Computed values

silicon-doped InAs (F-43m) with a dopant concentration of 6.6×10²⁰ atoms/cm³ (3.7% of the indium replaced), regular array of uncharged dopant atoms, r2SCAN+rVV10-optimized cell of the undoped host, spin-orbit effects omitted by r2SCAN meta-GGA (remark: the same calculation in HSE06 missed its lab check; the band is ill-defined at some k-points; the Fermi level is uncertain; the sampled k-points may miss some valleys) -> εF − εv 1.402 eV, increase in the optical absorption threshold energy 1.378 eV
sulfur-doped InP (F-43m) with a dopant concentration of 7.3×10²⁰ atoms/cm³ (3.7% of the phosphorus replaced), regular array of uncharged dopant atoms, r2SCAN+rVV10-optimized cell of the undoped host, spin-orbit effects omitted by HSE06 on r²SCAN geometries (remark: this method missed its lab check; the Fermi level is uncertain; the sampled k-points may miss some valleys) -> εF − εv 2.386 eV, increase in the optical absorption threshold energy 1.092 eV
chlorine-doped In2O3 (Ia-3) containing 9.5×10²⁰ cm⁻³ of substitutional Cl_O (2.08% of that sublattice), neutral dopants on a regular lattice, r2SCAN cell of the dopant-free crystal, SOC off by r2SCAN meta-GGA (remark: the same calculation in HSE06 missed its lab check) -> εF − εv 2.861 eV, increase in the optical absorption threshold energy 1.228 eV, optical effective mass of electrons m*_opt 0.392 m_0, unscreened free-carrier plasma energy 1.83 eV
β-Ga2O3 (C2/m) with Hf on 4.17% of the Ga sites (1.6×10²¹ cm⁻³), periodic array of neutral dopants, site beside 6 O, at the undoped r2SCAN lattice, site symmetry m, no spin-orbit coupling by LAK on r²SCAN geometries (remark: the same calculation in HSE06 missed its lab check) -> εF − εv 4.666 eV, increase in the optical absorption threshold energy 1.434 eV, optical effective mass of electrons m*_opt 0.489 m_0, unscreened free-carrier plasma energy 2.11 eV
ZnO in the P63mc structure containing 5.9×10²⁰ gallium impurities per cubic centimeter on 1.39% of the zinc lattice positions, neutral dopants on a regular lattice, r2SCAN cell of the dopant-free crystal, SOC off by r2SCAN meta-GGA (remark: the same calculation in HSE06 missed its lab check) -> εF − εv 2.074 eV, increase in the optical absorption threshold energy 0.929 eV, optical effective mass of electrons m*_opt 0.395 m_0, unscreened free-carrier plasma energy 1.43 eV
Si3Ge (P-4m2) with Bi on 4.17% of the Si sites (1.5×10²¹ cm⁻³), ordered alloy, periodic array of neutral dopants, site beside 2 Si and 2 Ge, at the undoped r2SCAN lattice, site symmetry mm2, no spin-orbit coupling by HSE06 on r²SCAN geometries (remark: this method missed its lab check; another form is close in energy, and other methods may prefer it; the sampled k-points may miss some valleys) -> εF − εv 1.302 eV, optical effective mass of electrons m*_opt 0.448 m_0, unscreened free-carrier plasma energy 2.15 eV
Bi-doped 3C-SiC (F-43m) with 3.7% of the Si sites substituted (1.8×10²¹ cm⁻³), neutral dopants on a regular lattice, r2SCAN cell of the dopant-free crystal, SOC off by r2SCAN meta-GGA (remark: the same calculation in HSE06 missed its lab check) -> εF − εv 2.414 eV, optical effective mass of electrons m*_opt 0.395 m_0, unscreened free-carrier plasma energy 2.50 eV
SnO2 (P42/mnm) doped on the Sn site at an atomic ratio W/(W+Sn) of 4.17% (1.1×10²¹ cm⁻³), neutral dopants on a regular lattice, r2SCAN cell of the dopant-free crystal, SOC off by HSE06 on r²SCAN geometries (remark: this method missed its lab check; dopant states pin the Fermi level, so the carrier count is an estimate) -> εF − εv 3.933 eV, increase in the optical absorption threshold energy 1.262 eV, optical effective mass of electrons m*_opt 0.360 m_0, unscreened free-carrier plasma energy 1.74 eV
tin-doped GaAs (F-43m) with a dopant concentration of 8.1×10²⁰ atoms/cm³ (3.7% of the gallium replaced), neutral dopants on a regular lattice, r2SCAN cell of the dopant-free crystal, SOC off by r2SCAN meta-GGA (remark: the same calculation in HSE06 missed its lab check; the sampled k-points may miss some valleys) -> εF − εv 1.663 eV, increase in the optical absorption threshold energy 0.780 eV, optical effective mass of electrons m*_opt 0.208 m_0, unscreened free-carrier plasma energy 2.32 eV
4H-SiC (space group P6₃mc) with 1.56% of the C atoms replaced by P (7.6×10²⁰ cm⁻³), uncharged dopants in a regular array, each on a hexagonal site next to 4 silicon atoms, r2SCAN lattice as before doping, 3m symmetry at the dopant, SOC ignored by LAK on r²SCAN geometries (remark: the same calculation in HSE06 missed its lab check; another form is close in energy, and other methods may prefer it) -> εF − εv 3.205 eV, optical effective mass of electrons m*_opt 0.434 m_0, unscreened free-carrier plasma energy 1.55 eV
sulfur-doped GaAs (F-43m) with a dopant concentration of 3.4×10²⁰ atoms/cm³ (1.56% of the arsenic replaced), neutral dopants on a regular lattice, r2SCAN cell of the dopant-free crystal, SOC off by LAK on r²SCAN geometries (remark: the same calculation in HSE06 missed its lab check; the Fermi level is uncertain; the sampled k-points may miss some valleys) -> εF − εv 1.886 eV, increase in the optical absorption threshold energy 0.515 eV
ZnO (hexagonal, P63mc) with 6.25% In occupancy on the Zn site (2.6×10²¹ cm⁻³), neutral dopants on a regular lattice, r2SCAN cell of the dopant-free crystal, SOC off by TASK on r²SCAN geometries (remark: the same calculation in HSE06 missed its lab check; the Fermi level is uncertain) -> εF − εv 3.292 eV, increase in the optical absorption threshold energy 1.461 eV
SnO2 (P42/mnm) with As on 6.25% of the Sn sites (1.7×10²¹ cm⁻³), periodic array of neutral dopants, at the undoped r2SCAN lattice, no spin-orbit coupling by r2SCAN meta-GGA (remark: the same calculation in HSE06 missed its lab check; the Fermi level is uncertain) -> εF − εv 2.683 eV, increase in the optical absorption threshold energy 1.133 eV
fluorine-doped In2O3 (Ia-3) containing 9.5×10²⁰ cm⁻³ of substitutional F_O (2.08% of that sublattice), neutral dopants on a regular lattice, r2SCAN cell of the dopant-free crystal, SOC off by HSE06 on r²SCAN geometries (remark: this method missed its lab check) -> εF − εv 3.668 eV, increase in the optical absorption threshold energy 1.094 eV, optical effective mass of electrons m*_opt 0.370 m_0, unscreened free-carrier plasma energy 1.88 eV
ZnO (hexagonal, P63mc) with 2.78% Ti occupancy on the Zn site (1.2×10²¹ cm⁻³), neutral dopants on a regular lattice, r2SCAN cell of the dopant-free crystal, SOC off by HSE06 on r²SCAN geometries (remark: this method missed its lab check) -> εF − εv 3.980 eV, increase in the optical absorption threshold energy 1.678 eV, optical effective mass of electrons m*_opt 0.535 m_0, unscreened free-carrier plasma energy 2.46 eV
SiGe (F-43m) with Bi on 3.12% of the Si sites (7.3×10²⁰ cm⁻³), ordered alloy, periodic array of neutral dopants, at the undoped r2SCAN lattice, no spin-orbit coupling by HSE06 on r²SCAN geometries (remark: this method missed its lab check; the Fermi level is uncertain) -> εF − εv 1.236 eV
GaN (hexagonal, P63mc) with 2.78% O occupancy on the N site (1.2×10²¹ cm⁻³), neutral dopants on a regular lattice, r2SCAN cell of the dopant-free crystal, SOC off by r2SCAN meta-GGA (remark: the same calculation in HSE06 missed its lab check) -> εF − εv 3.492 eV, increase in the optical absorption threshold energy 1.354 eV, optical effective mass of electrons m*_opt 0.468 m_0, unscreened free-carrier plasma energy 1.90 eV
crystalline InGaZnO4 (R3m) containing 7.7×10²⁰ cm⁻³ of substitutional Sn on 6.25% of the In positions, crystal with separate Ga and Zn layers, neutral dopants in a periodic supercell, undoped r2SCAN lattice parameters, without SOC by TASK on r²SCAN geometries (remark: the same calculation in HSE06 missed its lab check) -> εF − εv 3.461 eV, increase in the optical absorption threshold energy 0.792 eV, optical effective mass of electrons m*_opt 0.409 m_0, unscreened free-carrier plasma energy 1.61 eV
ZnO (hexagonal, P63mc) with 2.78% F occupancy on the O site (1.2×10²¹ cm⁻³), neutral dopants on a regular lattice, r2SCAN cell of the dopant-free crystal, SOC off by HSE06 on r²SCAN geometries (remark: this method missed its lab check) -> εF − εv 3.543 eV, increase in the optical absorption threshold energy 1.174 eV, optical effective mass of electrons m*_opt 0.441 m_0, unscreened free-carrier plasma energy 1.92 eV
crystalline InGaZnO4 (R3m) containing 4.9×10²⁰ cm⁻³ of substitutional Hf on 4% of the Ga positions, crystal with separate Ga and Zn layers, neutral dopants in a periodic supercell, undoped r2SCAN lattice parameters, without SOC by r2SCAN meta-GGA (remark: the same calculation in HSE06 missed its lab check) -> εF − εv 2.551 eV, increase in the optical absorption threshold energy 0.809 eV, optical effective mass of electrons m*_opt 0.359 m_0, unscreened free-carrier plasma energy 1.37 eV
antimony-doped SiGe (F-43m) with a dopant concentration of 8.7×10²⁰ atoms/cm³ (3.7% of the germanium replaced), neutral dopants arranged periodically in an ordered alloy, fixed undoped r2SCAN cell, without spin-orbit interaction by LAK on r²SCAN geometries (remark: the same calculation in HSE06 missed its lab check) -> εF − εv 1.348 eV, optical effective mass of electrons m*_opt 0.387 m_0, unscreened free-carrier plasma energy 1.76 eV
GaN in the P63mc structure containing 6.1×10²⁰ germanium impurities per cubic centimeter on 1.39% of the gallium lattice positions, neutral dopants on a regular lattice, r2SCAN cell of the dopant-free crystal, SOC off by LAK on r²SCAN geometries (remark: the same calculation in HSE06 missed its lab check) -> εF − εv 3.591 eV, increase in the optical absorption threshold energy 1.012 eV, optical effective mass of electrons m*_opt 0.373 m_0, unscreened free-carrier plasma energy 1.50 eV
H-substituted beta-Ga2O3 (C2/m, O-site fraction 1.67%, dopant concentration 9.5×10²⁰ cm⁻³), neutral dopants periodically arranged on Cs sites adjoining 3 Ga (including 1 tetrahedral), undoped lattice constants from r2SCAN, SOC omitted by HSE06 on r²SCAN geometries (remark: this method missed its lab check; another form is close in energy, and other methods may prefer it; the Fermi level is uncertain) -> εF − εv 5.065 eV, increase in the optical absorption threshold energy 0.928 eV
beta-Ga2O3 (C2/m) containing 3.2×10²¹ hafnium atoms per cubic centimeter in place of 8.33% of its gallium atoms, neutral dopant in a periodic supercell, site coordinated by 6 O, undoped r2SCAN lattice parameters, without SOC by TASK on r²SCAN geometries (remark: the same calculation in HSE06 missed its lab check) -> εF − εv 5.920 eV, increase in the optical absorption threshold energy 1.867 eV, optical effective mass of electrons m*_opt 0.632 m_0, unscreened free-carrier plasma energy 2.63 eV
InGaZnO4:Si (R3m, 25% substitution on the Ga site, [Si] = 3.1×10²¹ cm⁻³), crystal with separate Ga and Zn layers, neutral dopants in a periodic supercell, undoped r2SCAN lattice parameters, without SOC by r2SCAN meta-GGA (remark: the same calculation in HSE06 missed its lab check; the Fermi level is uncertain) -> εF − εv 3.636 eV, increase in the optical absorption threshold energy 1.892 eV
Fd-3m Ge with [P_Ge] = 1.4×10²¹ cm⁻³ (3.12% of lattice sites), periodically repeated neutral dopants, lattice constants fixed at the undoped r2SCAN values, no SOC, L-point conduction band edge by r2SCAN meta-GGA (remark: the same calculation in HSE06 missed its lab check; the Fermi level is uncertain; the sampled k-points may miss some valleys) -> εF − εv 0.941 eV, increase in the optical absorption threshold energy 0.603 eV
beta-Ga2O3 (C2/m) containing 1.6×10²¹ bromine atoms per cubic centimeter in place of 2.78% of its oxygen atoms, periodic array of neutral dopants, site beside 3 Ga (1 of them tetrahedral), at the undoped r2SCAN lattice, no spin-orbit coupling by r2SCAN meta-GGA (remark: the same calculation in HSE06 missed its lab check; forms that distort the whole host were lower) -> εF − εv 4.227 eV, increase in the optical absorption threshold energy 1.275 eV, optical effective mass of electrons m*_opt 0.487 m_0, unscreened free-carrier plasma energy 2.12 eV
bismuth-doped SiGe (F-43m) with a dopant concentration of 3.7×10²⁰ atoms/cm³ (1.56% of the silicon replaced), neutral dopants arranged periodically in an ordered alloy, fixed undoped r2SCAN cell, without spin-orbit interaction by LAK on r²SCAN geometries (remark: the same calculation in HSE06 missed its lab check) -> εF − εv 1.192 eV
GaN in the P63mc structure containing 6.1×10²⁰ tellurium impurities per cubic centimeter on 1.39% of the nitrogen lattice positions, neutral dopants on a regular lattice, r2SCAN cell of the dopant-free crystal, SOC off by r2SCAN meta-GGA (remark: the same calculation in HSE06 missed its lab check) -> εF − εv 3.227 eV, increase in the optical absorption threshold energy 1.022 eV, optical effective mass of electrons m*_opt 0.375 m_0, unscreened free-carrier plasma energy 1.50 eV
SnO2 (P42/mnm) doped on the Sn site at an atomic ratio P/(P+Sn) of 4.17% (1.1×10²¹ cm⁻³), neutral dopants on a regular lattice, r2SCAN cell of the dopant-free crystal, SOC off by LAK on r²SCAN geometries (remark: the same calculation in HSE06 missed its lab check) -> εF − εv 3.115 eV, increase in the optical absorption threshold energy 1.113 eV, optical effective mass of electrons m*_opt 0.406 m_0, unscreened free-carrier plasma energy 1.98 eV
ZnO (hexagonal, P63mc) with 6.25% Hf occupancy on the Zn site (2.6×10²¹ cm⁻³), neutral dopants on a regular lattice, r2SCAN cell of the dopant-free crystal, SOC off by HSE06 on r²SCAN geometries (remark: this method missed its lab check) -> εF − εv 4.481 eV, increase in the optical absorption threshold energy 2.327 eV, optical effective mass of electrons m*_opt 0.648 m_0, unscreened free-carrier plasma energy 3.36 eV
GaN in the P63mc structure containing 6.1×10²⁰ silicon impurities per cubic centimeter on 1.39% of the gallium lattice positions, neutral dopants on a regular lattice, r2SCAN cell of the dopant-free crystal, SOC off by r2SCAN meta-GGA (remark: the same calculation in HSE06 missed its lab check) -> εF − εv 3.287 eV, increase in the optical absorption threshold energy 1.082 eV, optical effective mass of electrons m*_opt 0.371 m_0, unscreened free-carrier plasma energy 1.51 eV